Computed values

Crystal & Case & Theory & Remark & Result \\
\hline
pyridine adsorbed on fluorinated α-Al2O3(0001), with 5.1 terminal F and 5.1 bridging F per nm² & coverage 0.73 per nm², intact & r²SCAN+rVV10 & a bond of the surface opens & minimum N-Al distance between adsorbate N and surface Al 1.92 Å; largest Δd(C-N) on adsorption 0.013 Å; largest Δd(C-C) on adsorption -0.010 Å \\
NH adsorbed on the Al(CH$_{3}$)-precovered (6.6 nm⁻²), Al/Co-terminated CoAl(110) surface & 0.91 nm² cell & rev-vdW-DF2 & an adsorbed state may be short-lived & nearest surface Al distance from adsorbate N 1.84 Å; nearest surface Co distance from adsorbate N 1.95 Å; N-H bond length of the adsorbed species 1.02 Å \\